First-principles data

At the r2SCAN level, a (10-11) slab of rhombohedral Zn7Hf6 (R-3m) (13.3 Å film) shows an electronic DOS in a window of about ±0.2 eV centered on the Fermi energy of 0.919 states/eV per atom. According to PBEsol, the (110) surface of ZrRh5In4 (P4/mmm) (4.6 Å film) has an electronic DOS in a window of about ±0.2 eV centered on the Fermi energy of 0.660 states/eV per atom. According to PBEsol, a (1 0 0) slab of tetragonal CoFe3 (P4/nmm) (5.6 Å film) has an electronic DOS in a window of about ±0.2 eV centered on the Fermi energy of 1.120 states/eV per atom, a near-E_F spin polarization of -51.21 % and a largest single-site spin moment (m_max) of 2.901 μB. According to HSEsol, a (1 1 0) slab of tetragonal TaTiMg (P4/nmm) (4.6 Å film) has an electronic DOS in a window of about ±0.2 eV centered on the Fermi energy of 1.044 states/eV per atom.